Compound, Symmetry, Theory, Density of states at the Fermi level [per eV per atom]
Pt3Tc, "I4/mmm, tetragonal", r²SCAN, 0.57
ScPdGa3, Pm-3m, r²SCAN, 0.41
SnRuLa3, "Pm, monoclinic", r²SCAN, 0.66
Zr4TaGa3, I4/mcm, r²SCAN, 0.65
Sc2VNi9, P4/mmm, r²SCAN, 0.39
Cu9Mg2Eu, "P6_3/mmc, hexagonal", r²SCAN, 0.43
cubic Laves phase Ru2La, -, r²SCAN, 1.08
AgMgSrBa, "Amm2, orthorhombic", r²SCAN, 0.70
ZrRhCu4, F-43m, r²SCAN, 0.73
Zn4Au3La2Ge, "P-4m2, tetragonal", r²SCAN, 0.64
Ir2Sr2O7, "Fd-3m, cubic", r²SCAN, 0.55
GaNiSr, "C2/m, monoclinic", r²SCAN, 0.62
TiAl3-type Pt3V, -, r²SCAN, 0.72
Be17Ru3, "Im-3, cubic", r²SCAN, 0.14
Fe2Sr2Si2C, "C2/m, monoclinic", r²SCAN, 0.52
CoCr5V6, "Immm, orthorhombic", r²SCAN, 0.61
Co2PdPtSi2, P4mm, r²SCAN, 0.64
NbScGe, "P4/nmm, tetragonal", r²SCAN, 0.45
Ta2HfN4, "Cmcm, orthorhombic", r²SCAN, 0.36
Pt8LaCa3, "P3m1, trigonal", r²SCAN, 0.57
ZnAu8Mn2, "C2/m, monoclinic", r²SCAN, 0.26
MgCuAl4, Cmcm, r²SCAN, 0.31
Ga3MoTi5, "P6_3/mcm, hexagonal", r²SCAN, 0.63
Mo6Ta5Zr, "Immm, orthorhombic", r²SCAN, 0.80
MnIr4Al3, I4/mmm, r²SCAN, 0.16
ZnTa4GeC2, "P-6m2, hexagonal", r²SCAN, 0.40
Y8NiTe4Se3, R-3m, r2SCAN+rVV10, 0.35
Y2Ni, Cmc21, r²SCAN, 0.97
AlAu5Sr, "I-4m2, tetragonal", r²SCAN, 0.31
TaTiN, "P4/mmm, tetragonal", r²SCAN, 0.33
Pt4YSrSi4, "P4mm, tetragonal", r²SCAN, 0.41
Ga4ZnIr5, "P4/mmm, tetragonal", r²SCAN, 0.15